Computed values

crystal & space group & system & functional & a-axis phonon thermal conductivity κ_ph [W/(m K)] & lattice thermal conductivity along the b axis [W/(m K)] & lattice part of the thermal conductivity along c [W/(m K)] \\
\hline
BaGeAs₂O₈ & C2/m & at 600 K & r²SCAN & 1.3 & 2.0 & 1.1 \\